According to r²SCAN with HSE06 band edges, Bi incorporated on the Al sublattice in Al7BN8 (Cm) (chemically ordered alloy, 4b site, 4 N neighbors, mean bond length 1.88 Å) (remark: such peaks were too low in GaN) has a peak emission energy Eem for electron capture at charge +1 (if radiative) of 2.23 eV.